{"formula": "thermal ALD of RhAl on Al/Rh-terminated RhAl(110) from RhH(PF3)4, then AlI3, then H2", "case": "doses: 10 Pa for 2 s then 100 Pa for 10 s then 100 Pa for 10 s, with 5 s purges", "xc": "a mean-field microkinetic model on r2SCAN+rVV10//rev-vdW-DF2 (worse than guessing on published processes)", "remark": "this model missed its lab check; growth from the precursor alone may be false; no growth of RhAl, with solid AlF3 favoured; that may be false, as this functional puts deposition too far uphill; not yet steady", "net growth per cycle (GPC) of Al at 100 °C [atoms/nm²]": 0.00, "net growth per cycle (GPC) of Rh at 100 °C [atoms/nm²]": 0.039}
{"formula": "Ta", "sg": "Im-3m", "case": "slip by 1/2[1-11] on (110), biaxially compressed by 2% in the plane", "xc": "RPBE on r2SCAN geometries", "remark": "not checked against measurements", "unstable stacking fault energy γ_usf with relaxation only normal to the slip plane [mJ/m²]": 680}
{"formula": "one Cl atom replacing one O atom in amorphous In-Ga-Zn oxide (In:Ga:Zn atomic ratio 1:4:1)", "case": "at an O site with original bond lengths of 1.83 and 1.87 Å (Ga–O) and 2.25 Å (In–O)", "xc": "r²SCAN", "remark": "a learned potential made the glass; not checked against measurements; one site in one model", "charge-state transition level (+/-) under the CBM [eV]": -0.75}
{"formula": "the reaction CH2CHCH2* → CH2CHCH* + H* on Ni-terminated δ-Ni2Si(100) (axes b < a < c)", "xc": "harmonic transition-state theory on r2SCAN+rVV10//rev-vdW-DF2", "remark": "the same calculation in rev-vdW-DF2 missed its lab check on barriers", "log10 of the forward rate constant in s⁻¹ at 200 °C": 4.5, "log10 of the forward rate constant in s⁻¹ at 300 °C": 5.9, "log10 of the forward rate constant in s⁻¹ at 400 °C": 7.0, "log10 of the backward rate constant in site⁻¹ s⁻¹ at 300 °C and unit coverages": 10.2}